At the hybrid DFT (HSE06) level, an O atom (bonded to 2 Si at 1.65 Å with an angle of 134°; 1.5 Å from the defect's centre; 0.9 Å into the amorphous SiO2 from the interface at the Si face (0001) of 4H-SiC) at an O vacancy with added H (charge 0; spin moment 1 μB; 1.6 Å into the amorphous SiO2 from the interface at the Si face (0001) of 4H-SiC) in a stack of nitrided SiO2 on the polar faces of 4H-SiC (remark: one small model of the interface; a lower structure may be missing) shows a q$_{IAO}$(O) in the ground state of -0.90 e.